## Y<sub>2</sub>PdAs<sub>2</sub> in #186
DFT (r2SCAN) results
volume: 22 Å³ per atom

## KCuO<sub>2</sub>, (100) slab, ~9 Å thick
HISS results
calculated smallest direct gap: 3.605 eV

## B4CO4 in I-4
MVS results
hole mass (harmonic mean over directions): 1.836 m_e

## Zr2Pt2Ga in C2/c, (010) surface, 11.2 Å film
r²SCAN+SOC results
remark: doubtful: it includes the strain energy of another functional's geometry
surface energy: 1.8 J/m²

## CsCl-type IrAl, Au dopant on an Al site, site fraction 1/16
optB88-vdW results
density of states within about 0.4 eV of the Fermi level: 0.215 states/eV per atom

## TaTe<sub>4</sub>I in #2
DFT (LDA) results
remark: doubtful: it includes the strain energy of another functional's geometry
formation energy: -0.3 eV per atom

## Cu<sub>5</sub>Ge in #155, neutral Cu vacancy defect (next to 9 Cu and 3 Ge), 24-atom cell, Cu-rich growth conditions
DFT (PBEsol) results
remark: doubtful
formation energy: 0.7 eV

## Sc<sub>2</sub>FeAl<sub>4</sub>Ge<sub>2</sub> in #139, (101)-oriented surface, film thickness 7.8 Å
DFT (PBEsol) results
calculated band gap: 0.0 eV

## Cs<sub>3</sub>Au<sub>2</sub>Br in #123, (110)-oriented surface, film thickness 5.9 Å
vdW-DF2 results
remark: doubtful: it includes the strain energy of another functional's geometry
surface energy: 0.2 J/m²

## Au3Cu in Pm-3m, Cr substituting for Au, 8.33% Cr
mBEEF results
density of states within about 0.4 eV of the Fermi level: 0.279 states/eV per atom
spin polarisation near the Fermi level: 4.16 %
net spin moment of the cell: 4.343 μB
largest spin moment on one atom: 3.837 μB

## SrPbSe<sub>2</sub> in #123, Bi dopant on a Pb site, site fraction 1/8
optB86b-vdW results
remark: doubtful
net spin moment of the cell: 0.249 μB
largest spin moment on one atom: 0.096 μB

## ordered Mg<sub>3</sub>In<sub>0.5</sub>Al<sub>0.5</sub> in #123, Cd dopant on a Mg site (next to 4 In and 8 Mg), site fraction 1/24
MS1 results
density of states within about 0.4 eV of the Fermi level: 0.399 states/eV per atom

## TiHf<sub>4</sub>NbC<sub>6</sub> in #156, neutral Nb-on-Ti antisite defect, simulation box of 48 atoms
TASK results
density of states within about 0.4 eV of the Fermi level: 0.167 states/eV per atom

## FrLuS<sub>2</sub> in #194
HSE12 results
calculated band gap: 3.3 eV

## Sr<sub>2</sub>TiRuO<sub>6</sub> in #225, Bi dopant on a Ru site, site fraction 1/4
DFT (r2SCAN) results
density of states within about 0.4 eV of the Fermi level: 0.149 states/eV per atom
spin polarisation near the Fermi level: -83.18 %
net spin moment of the cell: 6.999 μB
largest spin moment on one atom: 1.385 μB

## Ti<sub>3</sub>Pt<sub>2</sub>NiSi<sub>3</sub> in #44, neutral Ti-on-Pt antisite defect, simulation box of 36 atoms
DFT (r2SCAN) results
mean outward shift of the defect site's first shell of neighbours: 0.025 Å
largest shift of a host atom: 0.075 Å

## ordered V<sub>7</sub>W<sub>0.5</sub>Mo<sub>0.5</sub> in #65, neutral vanadium vacancy defect (site 5 of 6), 32 atoms per supercell, pure elements as reference
optB88-vdW results
remark: doubtful: it includes the strain energy of another functional's geometry
formation energy: 2.8 eV

## Na2AgTlF6 in R3, Pb substituting for Tl, 1 in 4
DFT (r2SCAN) results
remark: doubtful
substitution energy: -0.8 eV

## Zn3InFeO6 in R3m
hybrid DFT (HSE06) results
remark: not the ground state
density of states within about 0.4 eV of the Fermi level: 0.000 states/eV per atom
largest spin moment on one atom: 4.064 μB

## TiWNi<sub>2</sub>Si<sub>2</sub> in #11, (010)-oriented surface, film thickness 7.2 Å
hybrid DFT (HSE06) results
remark: doubtful: it includes the strain energy of another functional's geometry
surface energy: 2.8 J/m²

## BaVRuO<sub>6</sub> in #149, (11-20)-oriented surface, film thickness 7.7 Å
DFT (r2SCAN) results
remark: not the ground state
surface energy: 0.4 J/m²

## CuAg<sub>2</sub>TaSSe<sub>3</sub> in #8
hybrid DFT (HSE06) results
hole mass (harmonic mean over directions): 0.853 m_e

## V3Ni in Pm-3n, Sb substituting for Ni, 12.5% Sb
DFT (PBEsol) results
density of states within about 0.4 eV of the Fermi level: 1.282 states/eV per atom

## GaAs in #136, (100)-oriented surface, film thickness 13.8 Å
DFT (LDA) results
remark: doubtful: it includes the strain energy of another functional's geometry
surface energy: 0.5 J/m²
experiment: GaAs (zinc-blende, F-43m): surface energy = 0.86 J/m² ((110) face)